Computed values

## Ti3TaCo4 (R-3m)
r2SCAN results
net spin moment: 0.58 μB per atom

## monoclinic AlNiV3 (P21/m, monoclinic)
r2SCAN results
net spin moment: 0.00 μB per atom

## orthorhombic AlIn2Pt2PdTi3 (Amm2, orthorhombic)
r2SCAN results
net spin moment: 0.00 μB per atom

## orthorhombic AmLiFrO3 (Cmcm, orthorhombic)
r2SCAN results
net spin moment: 0.83 μB per atom

## KLi2MnBr6 (P-1)
r2SCAN+U+rVV10 results
net spin moment: 0.00 μB per atom

## TlMnNpBr6 (P-31c)
r2SCAN+U+rVV10 results
net spin moment: 0.00 μB per atom

## triclinic Mo2MgAg4Te8O24 (P1, triclinic)
r2SCAN+U results
net spin moment: 0.00 μB per atom

## monoclinic NbMnO4 (C2/m, monoclinic)
r2SCAN+U results
net spin moment: 0.00 μB per atom

## trigonal MnTlSbCl6 (P312, trigonal)
r2SCAN+U+rVV10 results
net spin moment: 0.00 μB per atom

## monoclinic HfMn2Tl3Te6 (C2/m, monoclinic)
r2SCAN+rVV10 results
net spin moment: 0.78 μB per atom

## rhombohedral Ni4BiO8 (R-3, rhombohedral)
r2SCAN+U results
net spin moment: 0.00 μB per atom

## orthorhombic Au3V12Ge (Pmmm, orthorhombic)
r2SCAN results
net spin moment: 0.00 μB per atom

## cubic GaRuFeNb (F-43m, cubic)
r2SCAN results
net spin moment: 0.00 μB per atom

## orthorhombic SnV5 (Cmmm, orthorhombic)
r2SCAN results
net spin moment: 0.00 μB per atom

## tetragonal Pd6MnCr (P4/mmm, tetragonal)
r2SCAN results
net spin moment: 0.00 μB per atom

## tetragonal Pa2Rb3H2O5 (I4/mmm, tetragonal)
r2SCAN results
net spin moment: 0.08 μB per atom